{"compound": "B5P2Bi2Sb", "space_group": "R3m", "system": "-3.6% biaxial strain in the (11-20) plane, other dimensions held", "method": "r2SCAN", "elastic strain energy [meV per atom]": 41.79, "average in-plane stress (tensile positive) [GPa]": -12.17}